With r²SCAN, we obtain for the Mg-Pd-In compound MgPd2In6 (C2/m) a permittivity at 633 nm (ε1) of -20 and a permittivity at 633 nm (ε2) of 25.
With r²SCAN+rVV10, we obtain for rubidium scandium arsenide (Rb3ScAs2) (Ibam) a volume of 36.2 Å³/atom.
Calculations on lithium copper arsenide (Li2CuAs) (P6_3/mmc) with r²SCAN yield a bulk modulus of 57 GPa.
With r²SCAN, we obtain for the Sc-Hf-Al compound ScHf2Al3 (Imma) a plasma frequency of 4.11 eV, a rms Fermi velocity of 4.21 ×10⁵ m/s, a resistivity times mean free path of 13.3 ×10⁻¹⁶ Ω m², a lowest plasma frequency of 3.76 eV, a highest plasma frequency of 4.31 eV and a resistivity times mean free path along best axis of 11.7 ×10⁻¹⁶ Ω m².
With r²SCAN, we obtain for the Sc-Co-In compound Sc8Co2In (Imm2) a mean Bader basin volume (Sc) of 14.4 Å³, a mean Bader basin volume (Co) of 36.8 Å³ and a mean Bader basin volume (In) of 40.6 Å³.
With r²SCAN, we obtain for tungsten phosphide (P-6m2) a permittivity at 633 nm (ε1) of 8.1 and a permittivity at 633 nm (ε2) of 18.
Calculations on Sc5TiIn2 (Amm2) with r²SCAN yield a mean Bader basin volume (Sc) of 15.3 Å³, a mean Bader basin volume (Ti) of 26.2 Å³ and a mean Bader basin volume (In) of 38.0 Å³.
Calculations on MnGa2Br2Cl6 (C2/m) with r²SCAN+U+rVV10 yield a magnetic moment of 0.00 μB/atom.
Calculations on potassium indium bismuth oxide (K2InBiO) (P2_1/m) with r²SCAN+rVV10 yield an electron density of states mass of 0.22 m_e, an effective density of conduction states at 300 K of 2.6e+18 per cm³, a distance to the next conduction band of 0.35 eV, a hole mass of 0.27 m_e, a hole density of states mass of 1.9 m_e and an effective density of valence states at 300 K of 6.4e+19 per cm³.
Calculations on lanthanum tin oxide (La3SnO) (C2/m) with r²SCAN+rVV10 yield a bulk modulus of 57 GPa.
Calculations on technetium hydride (Tc2H) (P-3m1) with r²SCAN yield an absorption of a small sphere in water (400 to 700 nm) of 5.9 μm²/μm³ and an absorption of a small sphere in water (700 to 1350 nm) of 4.0 μm²/μm³.
Calculations on Ag3Zn12Al (P4/mmm) with r²SCAN yield a nearest neighbours (Ag–Zn) of 2.74 Å, a nearest neighbours (Zn–Al) of 2.74 Å and a nearest neighbours (Zn–Zn) of 2.74 Å.